First-principles data

According to r2SCAN, LaIrGa5 in P4/mmm has an electron occupation of the 4s subshell per gallium atom of 1.1, a centroid of the occupied Ga 4s PDOS (EF = 0) of -6.30 eV, an electron occupation of the 4p subshell per gallium atom of 1.9 and a centroid of the occupied Ga 4p PDOS (EF = 0) of -3.47 eV.

According to HSE06, Mn4(C2O4)(PO4)2·2H2O in No. 14 has a calculated electronic band gap of 3.68 eV.

At the r2SCAN+U level, Sr2NiPaO6 in C2/m shows an EFG tensor eigenvalue Vzz for Sr of -2.96 ×10²¹ V/m², a quadrupole asymmetry parameter for strontium of 0.82, a magnitude of the Sr quadrupole coupling constant of 21.9 MHz, a highest NQR transition frequency for Sr of 3.44 MHz, an EFG tensor eigenvalue Vzz for Ni of -2.73 ×10²¹ V/m² and a quadrupole asymmetry parameter for nickel of 0.03.

According to r2SCAN, Mg2FeRh4Ge in No. 123 has a μ_Fe of 3.52 μB and a μ_Rh of 0.35 μB.

According to r2SCAN, ScSnF5 in No. 71 has an electron DOS effective mass of 1.7 m_0, an effective density of states in the conduction band at 300 K of 5.8e+19 cm^-3, a splitting between the lowest and second-lowest conduction bands of 0.82 eV, a hole effective mass mp* of 1.2 m_0, a density of states effective mass of holes of 2.6 m_0 and a hole effective density of states (Nv) at 300 K of 1e+20 cm^-3.

At the r2SCAN+SOC level, RbCaPO4 in No. 11 shows a spin-splitting energy ΔE (VB) of 0.00 meV, a spin-splitting parameter α of the valence band of 0.00 eV Å, a spin splitting ΔCB of 0.00 meV and a SOC-induced spin-splitting parameter α (conduction band) of 0.00 eV Å.

According to r2SCAN, CuZnP in No. 5 has an electron occupation of the 3d subshell per copper atom of 9.8, a centroid of the occupied Cu 3d PDOS (EF = 0) of -3.46 eV, an electron occupation of the 3d subshell per zinc atom of 10, a centroid of the occupied Zn 3d PDOS (EF = 0) of -8.13 eV, an electron occupation of the 3p subshell per phosphorus atom of 4.6 and a centroid of the occupied P 3p PDOS (EF = 0) of -4.33 eV.

According to r2SCAN, Ca2Ni3CuSi4 in No. 115 has a Re(ε) at 633 nm of -6.2 and an imaginary part of the dielectric function at 633 nm of 11.